F-covered InP(110) at a coverage of 5.4 F atoms/nm², starting from the clean surface, 1.47 nm² cell by r2SCAN+rVV10 (remark: a rebuilt layer, which a real surface needn't reach; from a provisional projection) => mean F-P ICOHP for added F bonded to 1 P -9.46 eV, ⟨ICOBI⟩(F–P), added F, CN_P = 1 0.64
gaseous BMe(NMe3), name: methyl(trimethylamine)boron by ωB97M-V without VV10//ωB97X-D3(BJ) (remark: not checked against measurements) => mean static electronic polarisability 14.0 Å^3
acetylacetone (enol) adsorbed on bare hexagonal La2O3(0001), coverage 0.83 per nm², reacted: split into C5H7O2 (on La) and H (on O), 1 O-H bond opened by rev-vdW-DF2//r2SCAN+rVV10 (remark: other products may be lower) => reaction energy for chemisorption from the gas, with reaction at the surface (negative = exothermic) -1.56 eV
orthorhombic Au3Zn (space group Cmce), r2SCAN structure, axes c < b < a by GGA-PBEsol => G/A (ballistic) across (111) 0.396 ×10¹⁵ S/m²
amorphous In-Ga-Zn oxide (In:Ga:Zn = 1:3:6), Zn atom (bonded to 4 O; 3.57 Å from the defect) at an O vacancy holding one H (charge +1; as H on metal; the missing O was bonded to 1 In, 1 Ga and 2 Zn; nearest metals Ga at 1.9 Å, Zn at 2.0 Å, Zn at 2.4 Å, In at 2.8 Å and Zn at 3.6 Å) by r²SCAN (remark: not checked against measurements; a learned potential made the glass; without the cell's charged background, about 0.2 eV higher per unit of positive charge; with the core hole its sign may differ) => initial-state ΔBE(Zn 1s) vs. the Zn mean in the defect-free film 0.15 eV, ΔE_B(Zn 1s, initial state) with respect to the same site in the defect-free cell 0.05 eV
monoclinic InAl7N8 (space group Cm), carbon on the aluminum site (C_Al), an ordered alloy, on the 4b site with 4 N neighbours at a mean 1.89 Å by r2SCAN with HSE06 band edges (remark: the host's gap may be too narrow; this method missed its lab check) => (0/+) donor level above the valence band 3.30 eV, (0/+) donor level below the conduction band 1.23 eV, (-/0) acceptor level above the valence band 3.94 eV, (-/0) acceptor level below the conduction band 0.59 eV
the gas-phase dissociative ionization e⁻ + InMeF(dmp) → InMeF⁺ + dmp + 2 e⁻, dmp: 3-dimethylaminopropyl by B2GP-PLYP-D3(BJ)//ωB97X-D3(BJ) (remark: not checked against measurements) => 0 K thermochemical limit for the reaction 10.55 eV
the reaction AlH(N(CH3)2)2* → Al(N(CH3)2)2* + H* on Al/Ni-terminated NiAl(110) by RPBE//rev-vdW-DF2 => barrier height from the adsorbed reactant to the transition state 0.16 eV, E_a,app (from the gas-phase reactant) -1.01 eV
gaseous GeCl3(OtBu), name: (tert-butoxy)trichlorogermane by ωB97X-D3(BJ) => largest angle subtended at Ge by Cl and O 114 °
gaseous RuOI, name: iodooxoruthenium by PBE0-D3(BJ)//ωB97X-D3(BJ) (remark: not checked against measurements; an electronic state is unsure; probably a little low, as the bonds to iodine come out too short) => vertical detachment energy (VDE) of the anion 3.01 eV
amorphous InGaZnO4, O atom (bonded to 1 Ga and 2 Zn at 1.84 to 1.97 Å), defect-free, quenched sample 3 by HSE06 on r2SCAN geometries (remark: such values missed their lab check; a learned potential made the glass) => ¹⁷O quadrupole coupling constant (C_Q) 5.34 MHz
gas-phase reaction Al(C2H5)2(acac) → Al(CH3C(O)CHC(CH2)O)(C2H5) + C2H6, acac: acetylacetonate by PBE0-D3(BJ) (remark: the same calculation in ωB97M-V missed its lab check on main-group barriers) => Eyring activation enthalpy at 298 K (single step) 210.9 kJ/mol, activation entropy at 298 K and 1 bar (one step) -23 J/(mol K)
B atom adsorbed on the Co(0001) surface by rev-vdW-DF2 (remark: this method missed its lab check) => E_f (vs. BH3(g), H2(g)) -0.46 eV
Al3Y (space group P63/mmc), 0.2 at.% excess Al by RPBE + dilute-defect thermodynamics (remark: the same calculation in r2SCAN missed its lab check on diffusion in compounds) => effective activation energy of Al vacancy diffusion along the c axis at 300 °C (formation + migration) 2.57 eV, apparent c-axis diffusion activation energy at 300 °C, Al antisite–vacancy complex mechanism, formation plus migration 3.18 eV, apparent c-axis diffusion activation energy at 300 °C, Y antisite–vacancy complex mechanism, formation plus migration 6.22 eV, Q_eff (Al interstitial, ∥ c, 300 °C), formation plus migration 2.97 eV
the reaction cyclo[C(CHCH)CHCHCHCHCH]* → cyclo[C(CHC)CHCHCHCHCH]* + H* on Ru(10-11) by optB88-vdW//rev-vdW-DF2 (remark: the same calculation in rev-vdW-DF2 missed its lab check) => barrier height from the adsorbed reactant to the transition state 0.48 eV
monoclinic Hf0.5Zr0.5O2 (P21/c) alloyed with Ce at 6.25% of the metal sites, clamped to the polar phase's (111) plane at +1% biaxial strain, in its own lowest orientation, one quasi-random Hf15Zr15Ce2O64 cell by GGA-PBEsol (remark: not checked against measurements) => shortest lattice parameter of the pseudocubic cell 4.953 angstrom, intermediate-length cell edge in the pseudocubic setting 5.097 angstrom, longest pseudocubic lattice parameter 5.317 angstrom